With PBEsol ΔSCF on r2SCAN+rVV10 geometries, we obtain for a Cl atom (in ClMoO2; bonded to Mo, and to Co of the surface) of reacted MoO2Cl2 (split into ClMoO2 (on Co) and Cl (on Co)) on bare Co(0001) surface (surface coverage 1.19 nm⁻²) (remark: its lab check passed, but had no case like this; other products may be lower) a Cl 2p3/2 binding energy (referenced to the Fermi level, calibrated to one measured line) of 198.84 eV.
Calculations on a Cl atom (in Cl4Ta; bonded to Ta, and to Ir of the surface; Cl-Ta 2.79 Å, Cl-surface Ir 2.37 Å) of reacted TaCl5 (split into Cl4Ta (on Ir and O) and Cl (on Ir)) on Ir(111)-(2×2) with 0.25 ML of O in fcc sites (surface coverage 0.98 nm⁻²) with r2SCAN ΔSCF on r2SCAN+rVV10 geometries (remark: its lab check passed, but had no case like this; other products may be lower) yield a Cl 2p3/2 binding energy (referenced to the Fermi level, calibrated to one measured line) of 197.55 eV.
With HSE06 ΔSCF on r2SCAN+rVV10 geometries, we obtain for a Cl atom (bonded to Hf; accepting an H bond from O; one of 4 alike) of intact adsorbed HfCl4 on hydroxyl-covered MgO(111) bearing 13.1 bridge-bonded OH per nm² (surface coverage 1.09 nm⁻²) (remark: its lab check passed, but had no case like this) an EB(Cl 2p3/2) (adsorbate-free surface E_vac = 0, calibrated to one experimental line) of 200.62 eV.
With HSE06 ΔSCF on r2SCAN+rVV10 geometries, we obtain for a Cl atom (bonded to Zr of the surface) of reacted HCl (split into Cl (on Zr) and H (on O)) on bare monoclinic-phase ZrO2 (-111) substrate (surface coverage 0.75 nm⁻²) (remark: its lab check passed, but had no case like this; other products may be lower) an EB(Cl 2p3/2) (adsorbate-free surface E_vac = 0, calibrated to one experimental line) of 203.26 eV.
With r2SCAN ΔSCF on r2SCAN+rVV10 geometries, we obtain for a Cl atom (bonded to 3 Mo of the surface) of reacted MoCl5 (split into Cl4Mo (on Mo and O) and Cl (on Mo)) on Mo(110) slab with a p(2×1) array of O adatoms in threefold-coordinated hollows (½ monolayer) (surface coverage 0.89 nm⁻²) (remark: its lab check passed, but had no case like this; other products may be lower) a Cl 2p3/2 binding energy (referenced to the Fermi level, calibrated to one measured line) of 198.84 eV.
With PBEsol ΔSCF on r2SCAN+rVV10 geometries, we obtain for a surface Cl atom (bonded to Sn of the adsorbate; 2.9 Å above the adsorbate-free surface's top heavy atom) beside reacted Sn(NMe2)4 (split into C4H12Cl2N2Sn (with Cl2 from the slab, with no bond to the surface) and 2 × C2H6N (on Si)) on Si(100)-(2×1), with one Cl on each dimer atom (coverage 0.85 per nm²) (remark: its lab check passed, but had no case like this; other products may be lower) an EB(Cl 2p3/2) (adsorbate-free surface E_vac = 0, calibrated to one experimental line) of 203.71 eV.
Calculations on a Cl atom (bonded to Si of the surface; one of 3 alike) of reacted AlCl3 (split into Al (on N) and 3 × Cl (on Si)) on clean (0001) surface of β-Si3N4 (surface coverage 0.67 nm⁻²) with HSE06 ΔSCF on r2SCAN+rVV10 geometries (remark: its lab check passed, but had no case like this; the surface is metastable, as it has a lower form; other products may be lower) yield an EB(Cl 2p3/2) (adsorbate-free surface E_vac = 0, calibrated to one experimental line) of 205.07 eV.
Calculations on a Cl atom (bonded to Mo) of intact adsorbed MoO2Cl2 on bare Rh(111) (coverage 1.01 per nm²) with r2SCAN ΔSCF on r2SCAN+rVV10 geometries (remark: its lab check passed, but had no case like this; at best metastable, as a reacted form is lower; a charge-transfer final state, so the main line may lie higher) yield a Cl 2p3/2 binding energy (referenced to the Fermi level, calibrated to one measured line) of 197.61 eV.
With r2SCAN ΔSCF on r2SCAN+rVV10 geometries, we obtain for a Cl atom (bonded to Sn) of intact adsorbed SnCl4 on pristine NiSi(010) in the Pnma setting with b as the smallest lattice parameter (surface coverage 0.89 nm⁻²) (remark: its lab check passed, but had no case like this; the thin slab distorts; the surface is metastable, as it has a lower form; partly dissociated, with a bond stretched by over 18%; at best metastable, as a reacted form is lower; a charge-transfer final state, so the main line may lie higher) a Cl 2p3/2 binding energy (referenced to the Fermi level, calibrated to one measured line) of 198.42 eV.
With r2SCAN ΔSCF on r2SCAN+rVV10 geometries, we obtain for a Cl atom (bonded to 2 Zn of the surface) of reacted HfCl4 (split into Cl3Hf (on F, O and Zn) and Cl (on Zn)) on fluorinated wurtzite ZnO(10-10), with 11.9 F per nm² (surface coverage 0.75 nm⁻²) (remark: its lab check passed, but had no case like this; the surface is metastable, as it has a lower form; other products may be lower) an EB(Cl 2p3/2) (adsorbate-free surface E_vac = 0, calibrated to one experimental line) of 205.52 eV.
With HSE06 ΔSCF on r2SCAN+rVV10 geometries, we obtain for a Cl atom (bonded to 2 In of the surface) of the adsorbed product of the step HfCl4 → HfCl3* + Cl* on (111)-oriented bixbyite In2O3 with a bare surface (surface coverage 0.56 nm⁻²) (remark: its lab check passed, but had no case like this; the product may have lower forms) an EB(Cl 2p3/2) (adsorbate-free surface E_vac = 0, calibrated to one experimental line) of 203.51 eV.
With r2SCAN ΔSCF on r2SCAN+rVV10 geometries, we obtain for a Cl atom (bonded to Al; accepting an H bond from O) of intact adsorbed AlMe2Cl on amorphous HfO2 with a surface OH density of 6.7 nm⁻² (surface coverage 0.84 nm⁻²) (remark: its lab check passed, but had no case like this; one small patch, and a learned potential made the glass) an EB(Cl 2p3/2) (adsorbate-free surface E_vac = 0, calibrated to one experimental line) of 203.16 eV.
With RPBE ΔSCF on r2SCAN+rVV10 geometries, we obtain for a Cl atom (bonded to Mo, and to Cu of the surface; one of 2 alike) of intact adsorbed MoCl5 on bare Cu(111) surface (surface coverage 1.14 nm⁻²) (remark: its lab check passed, but had no case like this; may include a change of magnetic state) a Cl 2p3/2 binding energy (referenced to the Fermi level, calibrated to one measured line) of 198.37 eV.
With PBEsol ΔSCF on r2SCAN+rVV10 geometries, we obtain for a Cl atom (bonded to Ta; Cl-Ta 2.26 Å) of intact adsorbed TaCl5 on (0001) surface of α-quartz (SiO2) with 9.7 geminal silanol groups per nm² (surface coverage 0.70 nm⁻²) (remark: its lab check passed, but had no case like this) an EB(Cl 2p3/2) (adsorbate-free surface E_vac = 0, calibrated to one experimental line) of 205.23 eV.
With HSE06 ΔSCF on r2SCAN+rVV10 geometries, we obtain for a Cl atom (bonded to Ti, and to Al of the surface; Cl-Ti 2.37 Å, Cl-surface Al 2.51 Å) of intact adsorbed TiCl4 on amorphous Al2O3 with a surface fluorine density of 7.2 nm⁻² (surface coverage 0.90 nm⁻²) (remark: its lab check passed, but had no case like this; one small patch, and a learned potential made the glass; the surface is metastable, as it has a lower form; partly dissociated, with a bond stretched by over 18%; a bond of the surface opens) an EB(Cl 2p3/2) (adsorbate-free surface E_vac = 0, calibrated to one experimental line) of 205.15 eV.
With PBEsol ΔSCF on r2SCAN+rVV10 geometries, we obtain for a Cl atom (in Cl4W; bonded to W) of the adsorbed product of the step WCl5 → WCl4* + Cl* on bare Ru(0001) surface (surface coverage 0.99 nm⁻²) (remark: its lab check passed, but had no case like this; the product may have lower forms) a Cl 2p3/2 binding energy (referenced to the Fermi level, calibrated to one measured line) of 198.20 eV.
Calculations on a surface Cl atom (bonded to Si; 0.1 Å below the surface's top heavy atom; one of 4 alike) of Si0.5Ge0.5(100)-(2×1) slab whose dimer atoms each carry one Cl with HSE06 ΔSCF on r2SCAN+rVV10 geometries (remark: one random arrangement of the alloy) yield a Cl 2p3/2 CEBE (vs. vacuum, calibrated to one measured line) of 204.76 eV.
Calculations on a Cl atom (bonded to Al) of intact adsorbed AlCl3 on CoSi2(111) (bare, Si-Co-Si termination) (surface coverage 0.91 nm⁻²) with RPBE ΔSCF on r2SCAN+rVV10 geometries (remark: its lab check passed, but had no case like this) yield a Cl 2p3/2 binding energy (referenced to the Fermi level, calibrated to one measured line) of 198.59 eV.
Calculations on a Cl atom (bonded to Mo, and to 2 W of the surface) of intact adsorbed MoO2Cl2 on bare W(110) (coverage 0.88 per nm²) with RPBE ΔSCF on r2SCAN+rVV10 geometries (remark: its lab check passed, but had no case like this; partly dissociated, with a bond stretched by over 18%; at best metastable, as a reacted form is lower) yield a Cl 2p3/2 binding energy (referenced to the Fermi level, calibrated to one measured line) of 199.09 eV.
Calculations on a Cl atom (bonded to Si, and to Ru of the surface; one of 2 alike) of intact adsorbed SiMeCl3 on bare RuAl(110) (coverage 1.00 per nm²) with RPBE ΔSCF on r2SCAN+rVV10 geometries (remark: its lab check passed, but had no case like this; at best metastable, as a reacted form is lower) yield a Cl 2p3/2 binding energy (referenced to the Fermi level, calibrated to one measured line) of 200.46 eV.
Calculations on a Cl atom (in BCl2; bonded to B, and to Zn of the surface) of reacted BCl3 (split into BCl2 (on O and Zn) and Cl (on Ga)) on clean amorphous InGaZnO4 (surface coverage 0.86 nm⁻²) with r2SCAN ΔSCF on r2SCAN+rVV10 geometries (remark: its lab check passed, but had no case like this; one small patch, and a learned potential made the glass; other products may be lower) yield an EB(Cl 2p3/2) (adsorbate-free surface E_vac = 0, calibrated to one experimental line) of 206.06 eV.
With HSE06 ΔSCF on r2SCAN+rVV10 geometries, we obtain for a Cl atom (in ClMoO2; bonded to Mo) of the adsorbed product of the step O-H* + MoO2Cl2 → O-MoO2Cl* + HCl on AlN(10-10) with coadsorbed OH and H, one on each first-layer Al and N atom, respectively (surface coverage 1.08 nm⁻²) (remark: its lab check passed, but had no case like this; the surface is metastable, as it has a lower form; the product may have lower forms) an EB(Cl 2p3/2) (adsorbate-free surface E_vac = 0, calibrated to one experimental line) of 204.00 eV.
Calculations on a Cl atom (bonded to Ta of the surface) of reacted HCl (split into Cl (on Ta) and H (on Ta)) on bare, distorted (100) surface of cubic TaN (surface coverage 0.65 nm⁻²) with PBEsol ΔSCF on r2SCAN+rVV10 geometries (remark: its lab check passed, but had no case like this; the thin slab distorts; the surface is metastable, as it has a lower form; the slab is probably too thin, so it may be 0.4 eV off; other products may be lower) yield a Cl 2p3/2 binding energy (referenced to the Fermi level, calibrated to one measured line) of 198.38 eV.
With RPBE ΔSCF on r2SCAN+rVV10 geometries, we obtain for a Cl atom (in Cl3MoO; bonded to Mo, and to Al of the surface; Cl-Mo 2.52 Å, Cl-surface Al 2.44 Å) of reacted MoOCl4 (split into Cl3MoO (on Al and Ni) and Cl (on Al and Ni)) on pristine NiAl (110) facet (surface coverage 1.08 nm⁻²) (remark: its lab check passed, but had no case like this; other products may be lower) a Cl 2p3/2 binding energy (referenced to the Fermi level, calibrated to one measured line) of 198.55 eV.
With PBEsol ΔSCF on r2SCAN+rVV10 geometries, we obtain for a Cl atom (bonded to Zr; accepting an H bond from O; one of 4 alike) of intact adsorbed ZrCl4 on (111) surface of TiN with a full oxygen overlayer where the next nitrogen layer would lie and hydrogen on every third oxygen atom (surface coverage 1.08 nm⁻²) (remark: its lab check passed, but had no case like this; an idealized termination) a Cl 2p3/2 binding energy (referenced to the Fermi level, calibrated to one measured line) of 198.54 eV.